Formula	Space group	Theory	net magnetic moment μ [μB/atom]
Y2ZnO4	Fd-3m	r2SCANh	0.0